Simulation summary

LDA predicts that H_{i}^{×} in Sn2S2SeTe in P3m1 (36-atom supercell, elemental reference states) (remark: doubtful: it includes the strain energy of another functional's geometry) has a formation energy of 0.06 eV.
LDA predicts that a neutral Ti vacancy in TiSnS4 in I-4 (30-atom cell, from the pure elements) has a formation energy of 4.10 eV.
PBE+D3(BJ) gives Cu_{i}^{×} in W2Mo2S3Se5 in Pm (24-atom supercell, elemental reference states) a formation energy of 1.57 eV.
r2SCAN+D3(BJ)-ATM predicts that V_{Sb}^{×} (site 2 of 5) in ordered In0.4Ga0.6Sb in P1 (30-atom supercell, elemental reference states) (remark: doubtful: it includes the strain energy of another functional's geometry) has a formation energy of 2.26 eV.
r2SCAN+rVV10 gives V_{Hf}^{×} in HfTa2NbC4 in Cmmm (32-atom supercell, elemental reference states) (remark: doubtful: it includes the strain energy of another functional's geometry) a formation energy of 5.73 eV.
r²SCAN gives Si_{Nb}^{×} in NbSiC2 in P63mc (32-atom supercell, elemental reference states) a formation energy of -0.12 eV.
LDA predicts that P_{i}^{×} in GaAl2PAs2 in P3m1 (24-atom supercell, elemental reference states) (remark: doubtful: it includes the strain energy of another functional's geometry) has a formation energy of 2.82 eV.
r²SCAN predicts that a neutral N interstitial in Mg2AlB6 in P6/mmm (36-atom cell, from the pure elements) (remark: doubtful: it includes the strain energy of another functional's geometry) has a formation energy of 1.42 eV.
GGA-PBE predicts that V_{Si}^{×} (site 2 of 9) in ordered Ge0.1Si0.9 in Cm (Si-rich environment, 30 atoms per supercell) (remark: doubtful: it includes the strain energy of another functional's geometry) has a formation energy of 3.56 eV.
r²SCAN predicts that V_{Ge}^{×} in Hf3Ge2 in P4/mbm (Hf-rich environment, 30 atoms per supercell) has a formation energy of 1.54 eV.
PW91 predicts that a neutral Al-on-Sc antisite in ScIn2AlO6 in R3 (40-atom cell, from the pure elements) (remark: doubtful: it includes the strain energy of another functional's geometry) has a formation energy of 1.26 eV.
GGA-PBEsol predicts that V_{Ga}^{×} in In2GaAlN4 in I-4 (32-atom supercell, elemental reference states) has a formation energy of 7.73 eV.